Calculated properties

compound; space group; functional; volume [Å³ per atom]
La3Nb2Ge2; P4/mmm; DFT-r2SCAN; 26